Simulation summary

Crystal, Space group, Method, Result, experiment
high-pressure clinoenstatite (magnesium metasilicate), -, DD-RSH-CAM, calculated band gap 8.9 eV, "MgSiO3 (enstatite, Pbca): band gap 8.8 eV (300 K, normal-incidence specular reflectance)"
ordered CdSe₀.₁₂₅Te₀.₈₇₅, "R3m, no. 160", DFT-r2SCAN, lattice constant a 4.602 Å; lattice constant c 90.12 Å; density 5.642 g/cm³; mean distance to the nearest neighbour 2.803 Å, -
PbS₃V, "Cmc2₁, no. 36", DFT-PBEsol, net moment 0.2 μB per atom, -